Calculated properties

When the polar Pca2₁ phase of ZrO2 with 6.25 cat.% Y and compensating vacancies on 1.56% of O sites ((111) film at +2% biaxial strain, one quasi-random Zr30Y2O63 cell, single domain, axis 1 the long one and 3 along the polarization as counted from fluorite) is calculated with r2SCAN+rVV10 (remark: not checked against measurements), the e33 is -1.44 C/m2, the e31 is -2.14 C/m2, the e32 is -2.08 C/m2, the e15 is -0.30 C/m2 and the e24 is 0.77 C/m2. We ran LDA on polar orthorhombic (Pca21) HfO2 with Sc on 6.25% of the cation sites and compensating vacancies on 1.56% of the O sites ((001) film at 0% biaxial strain, one quasi-random Hf30Sc2O63 cell, single domain, axis 1 the long one and 3 along the polarization as counted from fluorite) (remark: not checked against measurements) and found that its e33 is -1.33 C/m2, its e31 is -1.08 C/m2, its e32 is -1.27 C/m2, its e15 is -0.13 C/m2 and its e24 is 0.69 C/m2. We ran PBEsol on orthorhombic Pca2_1 Hf0.5Zr0.5O2 doped with Sn on 6.25% of the cation sites, with uncompensated vacancies on 1.56% of the O sites (stress-free, one quasi-random Hf15Zr15Sn2O63 cell, single domain, axis 1 the long one and 3 along the polarization as counted from fluorite) (remark: not checked against measurements) and found that its e33 is -1.41 C/m2, its e31 is -1.83 C/m2, its e32 is -1.71 C/m2, its e15 is -0.30 C/m2 and its e24 is 0.68 C/m2. When polar orthorhombic (Pca21) Hf0.5Zr0.5O2 with S on 3.12% of the anion sites (stress-free, one quasi-random Hf16Zr16O62S2 cell, single domain, axis 1 the long one and 3 along the polarization as counted from fluorite) is calculated with LDA (remark: not checked against measurements), the e33 is -1.66 C/m2, the e31 is -1.08 C/m2, the e32 is -1.50 C/m2, the e15 is -0.16 C/m2 and the e24 is 0.72 C/m2. We ran LDA on the polar Pca2₁ phase of Hf0.5Zr0.5O2 with 9.38 cat.% Mn and compensating vacancies on 4.69% of O sites (stress-free, one quasi-random Zr15Hf14Mn3O61 cell, single domain, axis 1 the long one and 3 along the polarization as counted from fluorite) (remark: not checked against measurements; the gap is narrow, which makes responses unsure) and found that its e33 is -1.26 C/m2, its e31 is 0.24 C/m2, its e32 is -1.19 C/m2, its e15 is 0.25 C/m2 and its e24 is 0.93 C/m2. We ran r2SCAN+rVV10 on the polar Pca2₁ phase of Hf0.5Zr0.5O2 with 3.12 cat.% Zn and compensating vacancies on 1.56% of O sites ((001) film at 0% biaxial strain, one quasi-random Zr16Hf15ZnO63 cell, single domain, axis 1 the long one and 3 along the polarization as counted from fluorite) (remark: not checked against measurements) and found that its e33 is -1.39 C/m2, its e31 is -1.53 C/m2, its e32 is -1.67 C/m2, its e15 is -0.21 C/m2 and its e24 is 0.65 C/m2. We ran r2SCAN on AlN (wurtzite, overall cation-site occupancy: Mg 25%, Zr 25%, dopants in full columns along c) (stress-free, Al24Mg12Zr12N48 cell, single domain) (remark: not checked against measurements) and found that its e33 is 2.75 C/m2, its e31 is -0.78 C/m2, its e15 is -0.22 C/m2 and its e31,f is -2.30 C/m2. When In-doped wurtzite Ga0.75Sc0.25N with In on 2.08% of cation sites (stress-free, one quasi-random Ga35Sc12InN48 cell, single domain) is calculated with r2SCAN+rVV10 (remark: not checked against measurements), the e33 is 1.51 C/m2, the e31 is -0.53 C/m2, the e15 is -0.28 C/m2 and the e31,f is -1.20 C/m2. We ran LDA on wurtzite AlN with Gd on 33.3% of the cation sites ((0001) film at -1% biaxial strain, one quasi-random Al32Gd16N48 cell, single domain) (remark: not checked against measurements) and found that its e33 is 1.75 C/m2, its e31 is -0.85 C/m2, its e15 is -0.57 C/m2 and its e31,f is -1.77 C/m2. We ran r2SCAN+rVV10 on polar orthorhombic (Pca21) Hf0.5Zr0.5O2 with Ca on 3.12% of the cation sites and compensating vacancies on 1.56% of the O sites (stress-free, one quasi-random Zr16Hf15CaO63 cell, single domain, axis 1 the long one and 3 along the polarization as counted from fluorite) (remark: not checked against measurements) and found that its e33 is -1.38 C/m2, its e31 is -1.29 C/m2, its e32 is -1.62 C/m2, its e15 is -0.19 C/m2 and its e24 is 0.64 C/m2. We ran HSE06 on Be,O-codoped wurtzite GaN with 4.17% of the cation sites occupied by Be and 4.17% of the anion sites by O (stress-free, one quasi-random Ga46Be2N46O2 cell, single domain) (remark: not checked against measurements) and found that its e33 is 0.83 C/m2, its e31 is -0.31 C/m2, its e15 is -0.22 C/m2 and its e31,f is -0.50 C/m2. We ran r2SCAN on polar orthorhombic (Pca21) ZrO2 with Ge on 3.12% of the cation sites and uncompensated vacancies on 1.56% of the O sites (stress-free, one quasi-random Zr31GeO63 cell, single domain, axis 1 the long one and 3 along the polarization as counted from fluorite) (remark: not checked against measurements) and found that its e33 is -1.49 C/m2, its e31 is -1.87 C/m2, its e32 is -1.91 C/m2, its e15 is -0.38 C/m2 and its e24 is 0.72 C/m2. When phosphorus-substituted Al0.75Sc0.25N in the wurtzite structure at an anion-site concentration of 8.33% (stress-free, one quasi-random Al36Sc12P4N44 cell, single domain) is calculated with r2SCAN+rVV10 (remark: not checked against measurements), the e33 is 2.19 C/m2, the e31 is -0.61 C/m2, the e15 is -0.21 C/m2 and the e31,f is -1.59 C/m2. We ran r2SCAN+rVV10 on wurtzite Al0.67Sc0.33N with Y on 8.33% of the cation sites ((0001) film at +3% biaxial strain, one quasi-random Al28Sc16Y4N48 cell, single domain) (remark: not checked against measurements; functionals disagree widely) and found that its e33 is 3.78 C/m2. When Gd-doped wurtzite GaN with Gd on 8.33% of cation sites (stress-free, one quasi-random Ga44Gd4N48 cell, single domain) is calculated with HSE06 (remark: not checked against measurements), the e33 is 1.02 C/m2, the e31 is -0.47 C/m2, the e15 is -0.29 C/m2 and the e31,f is -0.80 C/m2. We ran r2SCAN on Y-doped wurtzite Al0.67Sc0.33N with Y on 4.17% of cation sites (stress-free, one quasi-random Al30Sc16Y2N48 cell, single domain) (remark: not checked against measurements) and found that its e33 is 2.51 C/m2, its e31 is -0.72 C/m2, its e15 is -0.24 C/m2 and its e31,f is -2.36 C/m2.